a mean-field microkinetic model on optB88-vdW//rev-vdW-DF2 (worse than guessing on published processes) predicts that thermal Ru ALD (precursor: Ru(acac)2(CO)2, reactant: B2H6, substrate: Ru(10-15)) (doses: 10 Pa for 2 s then 100 Pa for 10 s, with 5 s purges, acac: acetylacetonate) (remark: this model missed its lab check; every site acts as a step edge in the model; the precursor already loosens a ligand as it lands; the model has no sink for the precursor's carbon, so any that stays limits growth; saturation is unsure, as dense layers rebuild the surface; no growth of Ru, with solid B favoured; that may be false, as this functional puts deposition too far uphill) has a net Ru loading per cycle at T = 200 °C of 0.00 atoms/nm², a net Ru loading per cycle at T = 300 °C of 0.00 atoms/nm² and a net Ru loading per cycle at T = 400 °C of 0.00 atoms/nm².

a mean-field microkinetic model on rev-vdW-DF2 (worse than guessing on published processes) predicts that thermal ALD of RuSi on Ru/Si-terminated CsCl-type RuSi(110) from Ru(chd)(CO)3, then SiH4, then H2 (doses: 10 Pa for 2 s then 100 Pa for 10 s then 100 Pa for 10 s, with 5 s purges, chd: 1,3-cyclohexadiene) (remark: this model missed its lab check; growth from the precursor alone may be false; the model has no sink for the precursor's carbon, so any that stays limits growth; self-limited growth, off the film's composition) has a net Ru loading per cycle at T = 400 °C of 1.1 atoms/nm² and a net Si loading per cycle at T = 400 °C of 1.7 atoms/nm².